PBEsol gives MgScGaO<sub>4</sub> (11-20) (R3m) (6.6 Å film) an avg. NN distance r<sub>NN</sub> of 1.924 Å, a slab thickness between the outermost nuclei of 5.294 Å and a closest atom–atom distance of 1.851 Å. EAM (force field) gives FeCo<sub>4</sub> (110) (I4/mmm) (3.5 Å film) an E<sub>surf</sub> of 2.04 J/m^2. PBE predicts that a neutral Sb vacancy (next to 1 Al and 3 In) in InAlSb2 (R3m) (28-atom cell) has an average outward displacement of the defect's nearest neighbors of -0.328 Å and a maximum displacement of a host atom from its unrelaxed position of 0.645 Å. PET-OMat-S (machine-learned potential) predicts that the (100) surface of NbAs (I41md) (3.4 Å film) (remark: doubtful: the cells may differ in a second way, such as a distortion that only some of them made, so their differences needn't come from the stated change) has an E<sub>surf</sub> of 1.70 J/m^2. PET-OMat-S (machine-learned potential) predicts that Li<sub>2</sub>AgP (P6<sub>3</sub>/mmc) has a formation enthalpy of -0.51 eV/atom. PBE predicts that a carbon substitutional on boron (site 2 of 2) in TaZnB<sub>4</sub> (Pmmm) (12.5% C) has an a-axis lattice constant of 3.003 Å, a cell parameter along the b axis of 3.475 Å, a cell parameter along the c axis of 5.235 Å, an avg. dopant–NN distance (3 neighbors) of 1.686 Å and a lattice volume change on a per-atom basis of -0.450 %. LDA gives Cu<sub>4</sub>IBr<sub>3</sub> (P-43m) (remark: doubtful: it includes the strain energy of another functional's geometry) a mixing energy relative to CuI and CuBr in the F-43m structure of 9.301 meV atom⁻¹. HSEsol gives tetragonal ZrO<sub>2</sub> (100) (3.6 Å film) an electron affinity χ of 2.10 eV. When ZrO2 (phase not stated) is measured, the electron affinity is 2.07 eV. PBEsol predicts that the (11-20) surface of KBiS2 (R-3m) (10.2 Å film) has an avg. NN distance r<sub>NN</sub> of 2.802 Å, a slab thickness between the outermost nuclei of 8.609 Å and a closest atom–atom distance of 2.617 Å. PBE gives GeSiCSn (11-20) (P3m1) (3.8 Å film) an electron affinity χ of 3.99 eV. PBEsol gives InAlO<sub>3</sub> (Cm) a m<sub>e</sub>* of 0.26 m_e. HSE03 gives Cu<sub>4</sub>InGa<sub>3</sub>O<sub>8</sub> (P2/m) a calculated widest DOS gap near the Fermi level E<sub>F</sub> of 1.907 eV and a calculated HOMO-LUMO gap of 1.907 eV.